Simulation summary

crystal, space group, case, theory, remark, surface energy [J/m²]
CaNi2P4, Fddd, "(100) surface, 5.1 Å film", SevenNet-0 (machine-learned potential), -, 0.50
(100) Cs3PtO4 surface, No. 139, 16.8 Å film, SOGGA, doubtful: it includes the strain energy of another functional's geometry, 0.40
LaZrPd2Sb2, P-3m1, "(10-10) surface, 7.9 Å film", r2SCAN meta-GGA, -, 1.16
(010) Bi3SbSe6 surface, No. 11, 4.1 Å film, r2SCAN meta-GGA, doubtful: it includes the strain energy of another functional's geometry, 0.20
BaZnAlSi2, I-4m2, "(100) surface, 8.9 Å film", MACE-MPA-0 (machine-learned potential), -, 0.67
CsAlCl4, Pnma, "(100) surface, 17.5 Å film", PBEsol+D3, doubtful: it includes the strain energy of another functional's geometry, 0.17
(10-10) CsVMo2O8 surface, No. 164, 4.9 Å film, GGA-PBEsol, -, 1.37
(100) PtPdZn4 surface, No. 12, 4.1 Å film, r2SCAN meta-GGA, -, 1.11
(100) Pt4Si surface, No. 129, 7.9 Å film, HSE06 hybrid DFT, doubtful: it includes the strain energy of another functional's geometry, 1.80
(001) RbAgS3 surface, No. 15, 7.0 Å film, r2SCAN+SOC, doubtful: it includes the strain energy of another functional's geometry, 0.13
(110) CaYIr surface, No. 216, 16.6 Å film, optB86b-vdW, doubtful: it includes the strain energy of another functional's geometry, 1.08
(10-10) Mn3Ga surface, No. 194, 8.8 Å film, GGA-PBEsol, not the ground state; doubtful, 1.80
Na2ThF6, P-31m, "(11-20) surface, 5.6 Å film", GGA-PBEsol, -, 0.32
(110) Ti2TaBi surface, No. 123, 7.4 Å film, PET-OMAD-S (machine-learned potential), -, 1.31
(110) IrNi3 surface, No. 123, 7.3 Å film, r2SCAN meta-GGA, -, 2.52
(100) UCuSb2 surface, No. 129, 4.3 Å film, optB86b-vdW+SOC, doubtful: it includes the strain energy of another functional's geometry, 1.02
(100) Ruddlesden-Popper Ba2ZrO4 surface, -, 6.3 Å film, rigid-ion Morse (force field), -, 1.21
(10-10) Y3Pt2AuZn3 surface, No. 189, 18.9 Å film, GGA-PBEsol, -, 1.63
(101) MoPt5Cu4 surface, No. 123, 5.4 Å film, AM05, doubtful: it includes the strain energy of another functional's geometry, 2.37
TaW2Mo, Fm-3m, "(110) surface, 9.0 Å film", HSE03+SOC, doubtful: it includes the strain energy of another functional's geometry, 3.37
(10-10) Ti3In3Al2 surface, No. 189, 19.2 Å film, HSE12s, doubtful: it includes the strain energy of another functional's geometry, 1.38
(101) Ta5Nb4Pt surface, No. 123, 9.6 Å film, r2SCAN meta-GGA, -, 2.69
(0001) Pt3Pd surface, No. 194, 9.3 Å film, DFT-LDA, doubtful: it includes the strain energy of another functional's geometry, 1.79
(110) Heusler MnRu2Ga surface, -, 6.3 Å film, r2SCAN meta-GGA, not the ground state, 2.32
K2AuAgO4, Amm2, "(010) surface, 6.4 Å film", r2SCAN+D3(BJ)-ATM, doubtful: it includes the strain energy of another functional's geometry, 0.33
(11-20) TiNiAl2 surface, No. 156, 5.6 Å film, vdW-DF-cx, doubtful: it includes the strain energy of another functional's geometry, 1.68
(11-20) BaHfAs2 surface, No. 194, 10.0 Å film, rMS-RPBEl, doubtful: it includes the strain energy of another functional's geometry, 0.68
(10-11) Hf2CN4 surface, No. 164, 8.5 Å film, HSE06 hybrid DFT, -, 0.93
(100) ZrMo4 surface, No. 87, 14.3 Å film, HSE06 hybrid DFT, doubtful: it includes the strain energy of another functional's geometry, 2.76
(110) ScRuIn surface, No. 107, 7.1 Å film, r2SCAN meta-GGA, -, 1.55
(010) Sc5HfZn6 surface, No. 65, 7.0 Å film, PET-OMat-S (machine-learned potential), -, 1.19
MoCS, Cmc21, "(010) surface, 5.0 Å film", r2SCAN meta-GGA, doubtful: it includes the strain energy of another functional's geometry, -0.21